Computed values

| Compound | Case | Functional | Remark | Reactive adsorption energy from the gas (negative if exothermic) [eV] |
|---|---|---|---|---|
| hydrogen adatom on silicon (111) whose top-layer atoms each carry one chlorine atom | coverage 0.87 per nm², reacted: HCl (with Cl from the surface, unbound) | RPBE-D3//r²SCAN+rVV10 | not checked against measurements; other products may be lower | -0.75 |
| HNCO on the (101) face of low-cristobalite SiO2 bearing 4.9 single silanol groups per nm² | coverage 0.61 per nm², reacted: CH2NO2 (with OH from the surface, on Si) | HSE06-D3//r²SCAN+rVV10 | the same calculation in r2SCAN+rVV10 missed its lab check; other products may be lower | -0.73 |
| acetylacetone (enol) adsorbed on bare monoclinic HfO2(-111) | coverage 0.76 per nm², reacted: split into C5H7O2 (on Hf) and H (on O), 1 O-H bond opened | HSE06-D3//r²SCAN+rVV10 | other products may be lower | -2.88 |
| acetylacetone (enol) adsorbed on hydroxylated wurtzite ZnO(10-10), with 3.0 terminal OH, 3.0 bridging OH and 3.0 H2O per nm² | coverage 0.75 per nm², reacted: split into C5H7O2 (on Zn) and H (on O), 1 O-H bond opened | rev-vdW-DF2//r²SCAN+rVV10 | not checked against measurements; other products may be lower | -0.41 |
| F2/O-terminated TiN(111), the O filling every site of the would-be next N layer | coverage 1.08 per nm², reacted: split into 2 × F (on Ti), 1 F-F bond opened | vdW-DF2 | not checked against measurements; an idealized termination; other products may be lower | -9.46 |
| MeSO3H adsorbed on hydroxylated α-Al2O3(0001), with 15.3 bridging OH per nm² | coverage 0.73 per nm², reacted: split into CH3SO3 (unbound) and H (on O), 1 O-H bond opened | rev-vdW-DF2//r²SCAN+rVV10 | not checked against measurements; other products may be lower | -1.42 |
| NF3 adsorbed on bare bixbyite Y2O3(111) | coverage 0.52 per nm², reacted: split into NOF (with O from the surface, on Y) and 2 × F (on Y), 2 F-N bonds opened | ωB97M-V//r²SCAN+rVV10 | not checked against measurements; other products may be lower | -6.41 |
| 2,2,6,6-tetramethyl-3,5-heptanedione (enol) adsorbed on hydroxylated monoclinic ZrO2(-111), with 4.5 bridging OH per nm² | coverage 0.56 per nm², reacted: split into C11H19O2 (on Zr) and H (on O), 1 O-H bond opened | r²SCAN+rVV10 | not checked against measurements; other products may be lower | -1.92 |
| SiH(NMe2)3 adsorbed on bare Ru(0001) | coverage 0.99 per nm², reacted: split into SiC6H18N3 (on Ru) and H (on Ru), 1 Si-H bond opened | vdW-DF2 | the same calculation in r2SCAN+rVV10 missed its lab check; other products may be lower | -1.74 |
| Al(CH3)3 on a clean GaN(10-10) slab | coverage 1.01 per nm², reacted: split into AlCH3 (on Ga and N) and 2 × CH3 (on Ga), 2 Al-C bonds opened | ωB97M-V//r²SCAN+rVV10 | not checked against measurements; counts from the monomer, though the vapour can be largely dimers; other products may be lower | -3.52 |
| BF3 adsorbate on the clean (110) face of rutile-structured TiO2 | coverage 0.87 per nm², reacted: split into BF2 (on O) and F (on Ti), 1 B-F bond opened | rev-vdW-DF2//r²SCAN+rVV10 | not checked against measurements; depends on the slab's thickness; other products may be lower | -1.28 |
| TiCl4/Ge(111)-(2×2) adatom/rest-atom reconstruction (bare) | coverage 0.60 per nm², reacted: split into TiCl3 (on Ge) and Cl (on Ge), 1 Ti-Cl bond opened | ωB97M-V//r²SCAN+rVV10 | the same calculation in r2SCAN+rVV10 missed its lab check; other products may be lower | -1.40 |
| AlEt3 adsorbed on bare Pt(111) | coverage 0.94 per nm², reacted: split into AlC2H5 (on Pt) and 2 × C2H5 (on Pt), 2 Al-C bonds opened | vdW-DF2 | the same calculation in r2SCAN+rVV10 missed its lab check; counts from the monomer, though the vapour can be largely dimers; other products may be lower | -3.24 |
| atomic O adsorbed on β-Si3N4(0001) with 6.0 NH2 and 6.0 NH per nm² | coverage 0.67 per nm², reacted: NOH2 (with NH2 from the surface, on Si) | HSE06-D3//r²SCAN+rVV10 | not checked against measurements; other products may be lower | -3.01 |
| acetone adsorbed on Si0.5Ge0.5(100)-(2×1), with one H on each dimer atom | coverage 0.82 per nm², reacted: C3H7O (with H from the surface, on Si) | HSE06-D3//r²SCAN+rVV10 | not checked against measurements; one random arrangement of the alloy; other products may be lower | -1.82 |